Calculated properties

With rev-vdW-DF2//r2SCAN+rVV10, we obtain for HfCl4 adsorbed on a full inhibitor layer of pyridine (bound by pyridine → C5H4N* + ½ H2; 4.2 per nm²) on clean platinum (111) surface (in-plane cell area 1.67 nm²) (remark: not checked against measurements) an E$_{ads}$ of the molecule (negative = bound) of -0.41 eV.
Calculations on tricarbonyl(trimethylenemethane)ruthenium adsorbed on Cl-terminated monoclinic HfO$_{2}$($\bar{1}$11) (2.3 terminal and 6.9 bridging Cl nm⁻²) (A = 1.31 nm², P = 10 Pa) with transition-state theory on ωB97M-V//r2SCAN+rVV10 (remark: not checked against measurements; includes the strain of a crowded layer) yield a log10 of the fractional coverage of physisorbed or chemisorbed intact molecules in equilibrium with the gas at 250 °C, not counting reactions of -8.3.